DFT results

According to RPBE//rev-vdW-DF2, SiHI2 adsorbed on Si-terminated tetragonal WSi2(112) precovered with 5.6 I per nm² (1.24 nm² cell) (remark: the same calculation in rev-vdW-DF2 missed its lab check on clean surfaces; the surface itself rearranges; the layer rearranges into a higher form than its reference, and a lower one may exist; an adsorbed state may be short-lived; the layer has a lower arrangement that the search missed; may include a further rebuilding of the surface) has a weakening of adsorption relative to the clean surface (positive if weaker) of 2.29 eV.

At the HSE06 (partly with r2SCAN force constants) + T-matrix and Boltzmann transport level, vanadium at the Zn position in indium gallium zinc oxide in R3m (ordered approximant, 1e20 defects/cc, each with charge +1 and 2 unpaired e⁻, excl. free-carrier scattering, directional avg.) (remark: the same calculation in r2SCAN missed its lab check on dopants that give free carriers; the defect's scattering is probably a little low; leaves out scattering by the defect's spin or reorientation; the real, disordered material conducts heat much less well) shows a kL (T = 300 K, boundary scattering length 20 nm) of 5.54 W/m·K, a kL (T = 300 K, boundary scattering length 100 nm) of 9.96 W/m·K and a kL (T = 300 K, boundary scattering length 1000 nm) of 16.8 W/m·K.